Calculated properties

[PBEsol] AgEuTeF (space group P4/nmm): formation energy = -1.89 eV/atom
[LDA+U+SOC] strontium metaplumbate (space group R-3c) (remark: doubtful): hole mass (harmonic mean over directions) = 1.021 m_e
[r2SCAN] intermetallic CaIr2Sn7 (space group I4/mmm): density of states within about 0.2 eV of the Fermi level = 0.370 states/eV per atom, shear modulus (Hill average) = 26.84 GPa, Young's modulus (Hill average) = 72.56 GPa, elastic constant C11 = 129.7 GPa, elastic constant C12 = 71.00 GPa, elastic constant C13 = 57.03 GPa
[rVV10] C7F5N (space group Pc) (remark: doubtful): electron effective mass = 5.17 m_e
[rev-vdW-DF2] ZrHf2Se6 (space group P-31m): volume = 24.9 Å³/atom
[LDA] C24H18NPS (space group P-1): hole mass (harmonic mean over directions) = 4.029 m_e
[LDA] WOBr4 (space group I4), -1.5% biaxial strain in the (001) plane (remark: doubtful): electron effective mass = 0.57 m_e
[PBEsol] PuRb2O2Cl4 (space group C2/m), +2.4% biaxial strain in the (001) plane: longest distance from Pu to its first shell of neighbours = 1.747 Å, strain normal to the (001) plane = -1.688 %
[HSE06+D3(BJ)] vanadium titanium molybdenum sulfide V2TiMoS8 (space group Pmm2): calculated band gap = 0.00 eV
[PET-MAD-S 1.6 (machine-learned potential)] Rb3K3H4Cl2 (space group C2) (remark: without LO-TO splitting): highest zone-center phonon = 635 cm-1
[MACE-MPA-0+D3(BJ) (machine-learned potential)] Ir4Sb4TeS3 (space group R3): bulk modulus = 161 GPa
[PET-OMat-S (machine-learned potential)] FeSbSe (space group P21/c), +2.4% biaxial strain in the (001) plane: volume = 18.7 Å³/atom